Computed values

Formula; Symmetry; Case; Functional; Remark; Result
monoclinic ZrO2; P21/c; interstitial Fe atom (Fe_{i}), charge state +3, 3 unpaired electrons, free-carrier scattering neglected, defect concentration 1 × 10²⁰ cm⁻³, directionally averaged; HSE06 (partly with r2SCAN force constants) + T-matrix and Boltzmann transport; "the same calculation in r2SCAN missed its lab check on dopants that give free carriers; the defect's scattering is probably a little low; leaves out scattering by the defect's spin or reorientation; the host's anharmonic force constants fit less well than usual"; "κ_lat at 300 K with boundary scattering (L = 20 nm) 4.40 W/(m·K); κ_lat at 300 K with boundary scattering (L = 100 nm) 6.20 W/(m·K); κ_lat at 300 K with boundary scattering (L = 1000 nm) 8.04 W/(m·K)"
amorphous Hf2Si2O5N2; -; reaction Si-N + HBr → Si-Br + H-N of one molecule with one Si-N bond, mean over 3 typical bonds; r2SCAN on r2SCAN+rVV10 geometries; "the same calculation in r2SCAN+rVV10 missed its lab check on reaction energies; a learned potential made the glass; the search is unsure in glasses with a metal; many such bonds gave no path; at some sites the attacked bond doesn't fully break"; reaction energy ΔE referenced to the isolated molecule and the bare glass, negative if favorable 0.94 eV
initially bare 4H-SiC(11-20), after adsorbing 18.6 Cl per nm²; -; removal of one surface atom as CCl4(g), 1.07 nm² cell; HSE06//r2SCAN+rVV10; "not checked against measurements; a rebuilt layer, which a real surface needn't reach; an upper bound"; removal energy at the easiest site found, with any ligands taken from the surface 3.98 eV
single Nb atom inserted into an amorphous SiN:H network with 20 at.% H; -; charge state q = +4, lowest-energy site per supercell, averaged over supercells; r2SCAN; "this method missed its lab check; the glass is a bond-switching model; the guest binds to a flaw of the glass in some cells"; separation of the niobium atom from its closest neighbor 1.96 angstrom